We ran DFT-HSE06 on NbMo2Ru9 (space group P-3m1) and found that its formation energy per atom is -0.06 eV per atom. When Ti3Co2Cu (space group P-3m1) is calculated with DFT-r2SCAN, the formation energy per atom is -0.30 eV per atom.